First-principles data

Compound; Symmetry; Case; Method; Theoretical largest gap near EF [eV]; Theoretical energy gap between occupied and unoccupied states [eV]
Ba2LaTaO6; No. 148; substitutional Zr impurity at the La site, 1 of 4 replaced; optB88-vdW; 3.113; 0.000